LDA predicts that orthorhombic Co2 H6 Sn1 Zr1 (Amm2) (antiferromagnetic order between adjacent (100) planes) has a magnetic moment per atom of 0.0 μB per atom.